Computed values

Compound, System, Theory, Remark, Result
near-interface C_O plus H in an a-HfO2/a-In3GaZn2O8 stack, 6.4 Å from interface 2 on the amorphous In3GaZn2O8 side, TASK, one site in one model; the glass itself may hold the carrier; the passivant doesn't stay bonded at the defect; includes a wider rearrangement of the stack; the same calculation in HSE06 missed its lab check, Fermi level above the amorphous In3GaZn2O8 VBM at which charge states +7 and +5 have equal formation energy 1.72 eV
N_O near the a-Al2O3/a-In3GaZn2O8 interface, "a-In3GaZn2O8 side, 0.1 Å from interface 1, local coordination 1 Al + 1 Ga + 1 In", DFT-r2SCAN, one site in one model; a metastable level in HSE06; the glass itself may hold the carrier; includes a wider rearrangement of the stack; not converged with the cell's size; an unsure charge correction; its depth differs with its charge; the same calculation in HSE06 missed its lab check, Fermi level above the amorphous In3GaZn2O8 VBM at which charge states +4 and -1 have equal formation energy 1.08 eV